Simulation summary

copper in Fm-3m, No. 225, Mn randomly substituted for Cu, 2.9 defects per 100 lattice sites, initialized ferromagnetically, no phonons, orientationally averaged
functional: PBEsol + Kubo-Greenwood
remark: over 15% unsure, as the sampled cells differ; functionals differ widely on it; from only two cells
residual resistivity of one spin channel alone (spin parallel to the starting moments): 2.2 μΩ cm
residual resistivity of one spin channel alone (spin antiparallel to the starting moments): 33 μΩ cm

one substitutional In at a first-layer N site on TiN(100), optimized geometry has In off its nominal site
functional: RPBE on rescaled rev-vdW-DF2 geometries
remark: the same calculation in rev-vdW-DF2 missed its lab check on pure metals; run without spin, though it may be magnetic
substitution energy (In taken from gaseous InH3 minus 3/2 H2, N returned to gaseous NH3 minus 3/2 H2): 0.19 eV

a-Ga-Zn-O (cation ratio Ga:Zn = 1:2), O atom (bonded to 3 Zn; 3.07 Å from the defect) at an O vacancy (charge 0; the missing O was bonded to 1 Ga and 3 Zn; nearest metals Zn at 1.7 Å, Zn at 1.8 Å, Zn at 1.9 Å, Ga at 3.0 Å and Zn at 3.2 Å)
functional: HSE06 on r2SCAN geometries
remark: such values missed their lab check; a learned potential made the glass; includes a lasting rearrangement of the glass
quadrupole coupling C_Q of ¹⁷O: 4.59 MHz

otherwise clean Ge0.875Sn0.125(001)-2×1, strained to the lattice of Ge (−1.9%), reaction Cl* + H* → HCl(g) (recombinative desorption) at neighbouring atoms of two dimers in one row (Ge-Cl and Ge-H), 2.56 nm² cell
functional: RPBE//r2SCAN+rVV10
remark: not checked against measurements; a state with two lone dangling bonds may have a lower, spin-polarized form; one random arrangement of the alloy
reaction energy (to the separated products): 1.16 eV
reaction energy (to the adsorbed products, before desorption): 1.21 eV
desorption energy of the gaseous product: -0.05 eV

hafnium monocarbide in Fm-3m, No. 225, Ga impurity, chemical-potential range limited by precipitation of the pure elements or by vacancies forming spontaneously, without other compounds as competing phases
functional: RPBE on r2SCAN geometries
remark: not checked against measurements
equilibrium activation energy of diffusion as an interstitial, from its most stable site (Hf-rich): 5.99 eV
equilibrium activation energy of diffusion as an interstitial, from its most stable site (C-rich): 5.00 eV

a-Ga-Zn-O (cation ratio Ga:Zn = 2:1), O atom (bonded to 2 Ga and 1 Zn; 2.64 Å from the defect) at interstitial H (charge -1; as a hydroxyl; nearest metals Ga at 2.4 Å, Ga at 2.4 Å, Ga at 2.6 Å, Ga at 2.9 Å and Ga at 3.0 Å)
functional: DFT-r2SCAN
remark: not checked against measurements; a learned potential made the glass; metals trap two of the electrons; includes a lasting rearrangement of the glass; without the cell's charged background, about 0.2 eV higher per unit of positive charge; with the core hole its sign may differ
initial-state O 1s binding-energy shift (relative to its element's mean in the defect-free film): -0.06 eV
initial-state O 1s binding-energy shift (relative to the same atom without the defect): -0.05 eV

tetragonal strontium titanium oxide, cobalt substituting for titanium, charge -2, spin 3/2, about Ci symmetry, nucleus: O with 1 Ti at 1.81 Å, 1 Co at 2.05 Å and 4 Sr at 2.70 to 2.79 Å, 2.05 Å from the atom with the most spin, mean of 6 alike
functional: r2SCAN on HSE06 geometries
remark: some of the distortion may be the host's own; in a test radical the isotropic part was over 25% off the all-electron value
isotropic ¹⁷O hyperfine coupling a: -17.7 MHz
axial ¹⁷O hyperfine coupling b (A∥ = a + 2b): -2.43 MHz

4H-SiC in P63mc, Be on Si's site next to N on C's site, 4H polytype, charge -1, on the Si site with 4 C at 1.89 to 1.90 Å and the C site with 4 Si at 1.88 to 1.90 Å, atom: N with 3 Si at 1.82 Å and 1 Be at 2.09 Å, part of the defect
functional: DFT-r2SCAN
Bader charge of N (ground state): -2.31 e